Simulation summary

3C-silicon carbide (space group F4̄3m, No. 216), Au_Si, lowest-energy configuration for each charge state by HSE06 (remark: the spin is unsure; not checked against measurements) -> Ω_rel for q = +1 with EF at the valence-band maximum 7.9 Å^3, relaxation volume for q = +1, EF at the CBM 7.5 Å^3, strain derivative of the defect formation energy, dE_f/dε, for biaxial tension in the (001) plane, q = +1, EF at the VBM -152 meV/%, dE_f/dε for uniaxial stress ∥ [110] (ε > 0 in tension, q = +1, EF = E_VBM, min. over orientations) -104 meV/%, upper limit over orientations of the formation energy vs. tensile strain slope, uniaxial stress along [110], charge +1, Fermi energy at the valence band edge -57 meV/%
alpha-alumina, Cuᵢ–C_O, lowest-energy configuration for each charge state by DD-r2SCAN (remark: not checked against measurements) -> Ω_rel for q = -1 with EF at the valence-band maximum 17.8 Å^3, relaxation volume for q = -1, EF at the CBM 9.7 Å^3, strain derivative of the defect formation energy, dE_f/dε, for biaxial tension in the (001) plane, q = -1, EF at the VBM -466 meV/%, dE_f/dε for uniaxial stress ∥ [100] (ε > 0 in tension, q = -1, EF = E_VBM, min. over orientations) -183 meV/%, upper limit over orientations of the formation energy vs. tensile strain slope, uniaxial stress along [100], charge -1, Fermi energy at the valence band edge -152 meV/%